DFT results

| Compound | Symmetry | Case | Functional | E_strained − E_unstrained [meV/atom] | Axial stress under uniaxial loading (tensile positive) [GPa] |
|---|---|---|---|---|---|
| Zn2SnGeO6 | R3 | -1% uniaxial strain along [0001] | rigid-ion Morse (force field) | 0.764 | -2.345 |